formula; space group; theory; remark; mixing enthalpy with respect to R-3 NiTiO3 and R-3 NiHfO3 [meV per atom]
Ni2HfTiO6; R3; r2SCAN0; doubtful: it includes the strain energy of another functional's geometry; 1.954